First-principles data

potassium calcium lead fluoride (K2CaPbF6) [P21/c] was studied in r²SCAN, where its F 2p electron count per atom (filled states) equals 5.8 and its occupied F 2p band center relative to the valence band maximum equals -2.39 eV. Within r²SCAN, Ca2Co2Rh2IrB4 [Fmmm] is found to have a Co 3d electron count per atom (filled states) of 7.9, an occupied Co 3d band center relative to the Fermi level of -1.70 eV, a Rh 4d electron count per atom (filled states) of 8.3, an occupied Rh 4d band center relative to the Fermi level of -3.56 eV, an Ir 5d electron count per atom (filled states) of 8.0 and an occupied Ir 5d band center relative to the Fermi level of -3.29 eV.